First-principles data

C (Fd-3m) by GGA-PBE → static dielectric constant κ 5.8 [expt.: static permittivity 5.68 (diamond)]
hcp yttrium by HSE06+D3 → bulk modulus K 44 GPa [expt.: bulk modulus 41 GPa (293 K, adiabatic)]